{"compound": "diamond cubic Si", "space_group": "Fd-3m", "system": "S on Si's site next to Zn on Si's site, charge +1, spin 1/2, about Cs symmetry", "method": "HSE", "remark": "probably depends on the cell's size", "net spin on all the S atoms [electrons]": 0.01, "net spin on all the Si atoms [electrons]": 0.88, "net spin on all the Zn atoms [electrons]": 0.12}